| formula | symmetry | system | functional | result |
|---|---|---|---|---|
| FeCo4Ni3 | P3m1 | - | DFT-PBEsol | density of electronic states g(E) within roughly 0.2 eV on either side of the Fermi level 1.127 states/eV per atom; spin polarization near E_F -61.21 %; largest local magnetic moment (spin contribution) 2.136 μ_B |
| Pb1 V3 | No. 194 | (0001) biaxial strain, ε = +0.5% | DFT-r2SCAN | density of electronic states g(E) within roughly 0.2 eV on either side of the Fermi level 1.141 states/eV per atom; E_strained − E_unstrained 0.418 meV per atom; ⟨σ_∥⟩ (tension positive) 1.109 GPa |
| C2 Hg1 Pb1 Ti4 | No. 187 | (11-20) biaxial strain, ε = -1% | DFT-PBEsol | density of electronic states g(E) within roughly 0.2 eV on either side of the Fermi level 0.406 states/eV per atom; E_strained − E_unstrained 2.782 meV per atom; ⟨σ_∥⟩ (tension positive) -3.081 GPa |
| ZrMoO6 | Pmm2 | -1% biaxial strain in the (100) plane | DFT-PBEsol | density of electronic states g(E) within roughly 0.2 eV on either side of the Fermi level 0.959 states/eV per atom; E_strained − E_unstrained 2.885 meV per atom; ⟨σ_∥⟩ (tension positive) -2.670 GPa |
| Hf1 N1 | No. 225 | in the TiN lattice | DFT-PBE | density of electronic states g(E) within roughly 0.2 eV on either side of the Fermi level 0.251 states/eV per atom; average Fermi velocity 12.45 10⁵ m/s |
| Pb3 Si3 Sn2 | No. 6 | - | DFT (LDA) | density of electronic states g(E) within roughly 0.2 eV on either side of the Fermi level 0.339 states/eV per atom |
| Bi1 Se1 | No. 186 | - | vdW-DF-C09 | density of electronic states g(E) within roughly 0.2 eV on either side of the Fermi level 0.718 states/eV per atom; total energy with respect to the P-3m1 structure 349.0 meV per atom |
| Si2 Ti1 Zr1 | No. 47 | under 4 GPa pressure | DFT-r2SCAN | density of electronic states g(E) within roughly 0.2 eV on either side of the Fermi level 0.442 states/eV per atom; average Fermi velocity 5.362 10⁵ m/s |